{"formula": "Ba2BiAlO6 (barium bismuth aluminum oxide)", "sg": "P2_1/m", "xc": "DFT-r2SCAN", "magnetic moment [μB per atom]": 0.0}
{"formula": "Rb2Ga2Se3 (rubidium gallium selenide)", "sg": "C2/m", "xc": "r2SCAN+rVV10", "magnetic moment [μB per atom]": 0.0}
{"formula": "AlSiTe", "sg": "R-3m", "xc": "DFT-r2SCAN", "magnetic moment [μB per atom]": 0.0}
{"formula": "SrCa(O2)2", "sg": "C2", "xc": "DFT-r2SCAN", "magnetic moment [μB per atom]": 0.0}
{"formula": "TbNiGa4 intermetallic", "sg": "Cmcm", "xc": "DFT-r2SCAN", "remark": "4f moments left out", "magnetic moment [μB per atom]": 0.0}
{"formula": "AuGe16F31", "sg": "Pm", "xc": "r2SCAN+rVV10", "magnetic moment [μB per atom]": 0.0}
{"formula": "Be3WO4N4F4", "sg": "Pna21", "xc": "DFT-r2SCAN", "magnetic moment [μB per atom]": 0.0}
{"formula": "Na3SnGe2P3", "sg": "Cm", "xc": "DFT-r2SCAN", "magnetic moment [μB per atom]": 0.0}
{"formula": "Mg11GaSe8S4", "sg": "P1", "xc": "HSEsol", "magnetic moment [μB per atom]": 0.0}
{"formula": "YCI", "sg": "C2/m", "xc": "r2SCAN+rVV10", "magnetic moment [μB per atom]": 0.0}
{"formula": "Ba2AgTaO5 (barium silver tantalum oxide)", "sg": "Cmcm", "xc": "DFT-r2SCAN", "magnetic moment [μB per atom]": 0.0}
{"formula": "SrPa2O6 (strontium protactinium oxide)", "sg": "I4/mmm", "xc": "DFT-r2SCAN", "magnetic moment [μB per atom]": 0.0}
{"formula": "zirconium monotelluride", "sg": "R-3m", "xc": "DFT-r2SCAN", "magnetic moment [μB per atom]": 0.0}
{"formula": "BaNdAlO4", "sg": "P212121", "xc": "DFT-r2SCAN", "remark": "4f moments left out", "magnetic moment [μB per atom]": 0.0}
{"formula": "TiNbMo intermetallic", "sg": "I4mm", "xc": "DFT-r2SCAN", "magnetic moment [μB per atom]": 0.0}
{"formula": "CsSrRu3RhAs4", "sg": "Pmm2", "xc": "DFT-r2SCAN", "magnetic moment [μB per atom]": 0.0}
{"formula": "PrOsSi (praseodymium osmium silicide)", "sg": "I4_1md", "xc": "DFT-r2SCAN", "remark": "4f moments left out", "magnetic moment [μB per atom]": 0.0}
{"formula": "Ni2SiP", "sg": "Pbca", "xc": "DFT-r2SCAN", "magnetic moment [μB per atom]": 0.0}
{"formula": "CsY36N36", "sg": "P4/mmm", "xc": "r2SCAN+rVV10", "magnetic moment [μB per atom]": 0.0}
{"formula": "ThV2O7 (thorium vanadium oxide)", "sg": "P2_1/m", "xc": "r2SCAN+U", "magnetic moment [μB per atom]": 0.0}
{"formula": "BiCdO2Cl", "sg": "P4mm", "xc": "r2SCAN+rVV10", "magnetic moment [μB per atom]": 0.0}
{"formula": "Ba35ZnO36 (barium zinc oxide)", "sg": "Cm", "xc": "r2SCAN0", "magnetic moment [μB per atom]": 0.0}
{"formula": "Ti6Fe5In2 intermetallic", "sg": "I4/mmm", "xc": "DFT-r2SCAN", "remark": "the magnetic order is undecided", "magnetic moment [μB per atom]": 0.3}
{"formula": "La5In3O", "sg": "I4/mcm", "xc": "DFT-r2SCAN", "magnetic moment [μB per atom]": 0.0}
{"formula": "ZrTe2O8", "sg": "C2/c", "xc": "DFT-r2SCAN", "magnetic moment [μB per atom]": 0.0}
{"formula": "NbSe3Br", "sg": "C2/m", "xc": "r2SCAN+rVV10", "magnetic moment [μB per atom]": 0.0}
{"formula": "monoclinic lanthanum tantalate", "sg": "P2_1/c", "xc": "r2SCANh", "magnetic moment [μB per atom]": 0.0}
{"formula": "zinc germanium nitride", "sg": "P-4m2", "xc": "r2SCANh", "magnetic moment [μB per atom]": 0.0}
{"formula": "Ca3MoO6 (calcium molybdenum oxide)", "sg": "Ia-3", "xc": "r2SCAN+U", "magnetic moment [μB per atom]": 0.0}
{"formula": "RbBeP (rubidium beryllium phosphide)", "sg": "P4/nmm", "xc": "r2SCAN+rVV10", "magnetic moment [μB per atom]": 0.0}
{"formula": "LiScTe2 (lithium scandium telluride)", "sg": "P-3m1", "xc": "DFT-r2SCAN", "magnetic moment [μB per atom]": 0.0}
{"formula": "insoluble anhydrite (calcium sulfate)", "xc": "HSEsol", "magnetic moment [μB per atom]": 0.0}